Calculated properties

In the lab, ZrN (Fm-3m) shows a work function of 3.9 eV. According to PBE, the (001) surface of rock-salt ZrN [Fm-3m] (11.4 Å film) has a work function φ of 2.36 eV. According to LDA, the (101) surface of Cu2GeSe4 [I-42m] (d_slab = 9.5 Å) has a work function φ of 5.60 eV. At the PBE+D3 level, I substituting for Te in a sheet of BiSbSe2Te (14.3% I) shows a work function φ of 4.40 eV. According to LDA, the (0001) surface of PbTi3 [P6_3/mmc] (d_slab = 4.7 Å) has a work function φ of 4.44 eV. At the PBEsol level, the (010) surface of TiVO4 [Cmmm] (d_slab = 6.5 Å) shows a work function φ of 5.17 eV. At the LDA level, the (100) surface of Sc2Ni2Sn [P4/mbm] (d_slab = 10.5 Å) shows a work function φ of 3.47 eV. At the PBE level, the (10-10) surface of 211 MAX phase vanadium aluminum carbide (d_slab = 5.0 Å) shows a work function φ of 4.27 eV. According to vdW-DF-cx, a sheet of Pd5AlI2 [I4/mmm] (2 layers) has a work function φ of 4.55 eV. At the PBE level, the (010) surface of TaNbAsP [Imm2] (d_slab = 5.1 Å) shows a work function φ of 4.48 eV. According to LDA, a sheet of B2CTe [R3m] (N = 3 layers) (remark: doubtful) has a work function φ of 4.58 eV. According to vdW-DF-C09, a (0001) film of Mn3Sn (~8 Å thick, outermost Mn replaced by Ti) (remark: doubtful) has a work function φ of 4.16 eV. At the PBEsol level, a sheet of TaWS4 shows a work function φ of 5.87 eV.